DFT results

formula, space group, case, functional, density of states within about 0.4 eV of the Fermi level [states/eV per atom]
Mo₂Re₂S₇Se, P3m1, at p = 1.5 GPa, vdW-DF3-opt1, 0.518